First-principles data

| crystal | symmetry | method | result |
|---|---|---|---|
| monoclinic CuCrZrS4 | Cm | r²SCAN + spin-orbit coupling | orbital moments (spins along b, Cr) -0.017 μB; orbital moments (spins along [−0.05 0 1], Cr) -0.019 μB |
| orthorhombic Nb3Mn2Al3 | Immm | r²SCAN + spin-orbit coupling | orbital moments (spins along b, Mn) 0.012 μB; orbital moments (spins along a, Mn) 0.006 μB |
| orthorhombic Fe3IrPt4 | Pmma | r²SCAN + spin-orbit coupling | orbital moments (spins along c, Ir) 0.037 μB; orbital moments (spins along b, Ir) 0.031 μB |
| tetragonal ScFeC2 | P4/nmm | r²SCAN + spin-orbit coupling | orbital moments (spins along c, Sc) -0.001 μB; orbital moments (spins along c, Fe) 0.040 μB; orbital moments (spins along a, Sc) -0.002 μB; orbital moments (spins along a, Fe) 0.036 μB |
| cubic TaFeRhZn | F-43m | r²SCAN + spin-orbit coupling | orbital moments (spins along c, Rh) 0.028 μB; orbital moments (spins along a, Fe) 0.043 μB; orbital moments (spins along a, Rh) 0.013 μB |
| tetragonal LiGaV4O8 | I-4 | r²SCAN + spin-orbit coupling | orbital moments (spins along [−0.63 1 0], V) -0.023 μB |
| SrMnGaP | P4/nmm | r²SCAN + spin-orbit coupling | orbital moments (spins along c, Mn) 0.010 μB; orbital moments (spins along a, Mn) 0.012 μB |
| trigonal FeCuSb2 | P-3m1 | r²SCAN + spin-orbit coupling | orbital moments (spins along [0.50 1 −0.34], Fe) 0.092 μB; orbital moments (spins along [0.50 1 −0.34], Sb) 0.001 μB; orbital moments (spins along a, Sb) -0.002 μB |
| V6Cr5Fe | Immm | r²SCAN + spin-orbit coupling | orbital moments (spins along b, Fe) 0.037 μB; orbital moments (spins along a, Fe) 0.037 μB |
| tetragonal LaNiIrGe2 | I-4m2 | r²SCAN + spin-orbit coupling | orbital moments (spins along a, Ir) 0.018 μB; orbital moments (spins along a, Ge) 0.003 μB |
| cubic BaLaFeTiO6 | F-43m | r²SCAN + spin-orbit coupling | orbital moments (spins along [1 −1 1], Fe) 0.016 μB; orbital moments (spins along [110], Fe) 0.016 μB |
| tetragonal Mn2VF6 | P4_2/mnm | r²SCAN + spin-orbit coupling | orbital moments (spins along c, Mn) 0.002 μB; orbital moments (spins along a, Mn) 0.002 μB |
| Sc3MgCo | P21/m | r²SCAN + spin-orbit coupling | orbital moments (spins along [1 0 0.65], Co) 0.043 μB; orbital moments (spins along [−0.39 0 1], Co) 0.047 μB |
| tetragonal manganese monoboride | I4_1/amd | r²SCAN + spin-orbit coupling | orbital moments (spins along c, Mn) 0.016 μB; orbital moments (spins along a, Mn) 0.019 μB |
| orthorhombic Sr2MnGaO5 | Ima2 | r²SCAN + spin-orbit coupling | orbital moments (spins along b, Mn) -0.002 μB |
| trigonal KCrVCl6 | P-31c | r²SCAN + spin-orbit coupling | orbital moments (spins along c, Cr) -0.016 μB; orbital moments (spins along [1 −1 0], Cr) -0.017 μB |